At the DFT (r2SCAN) level, orthorhombic LaSO (110) in Cmce, orthorhombic (film thickness 8.0 Å) shows a surface energy of 0.98 J/m^2.